First-principles data

When SrAl2 (orthorhombic, Imma) is measured, the density is 3.12 g/cm³. DFT-r2SCAN predicts that C15 SrAl$_{2}$ has a density of 3.34 g cm⁻³, a cohesive energy of 3.28 eV/atom and a density of states at the Fermi level of 0.44 per eV per atom.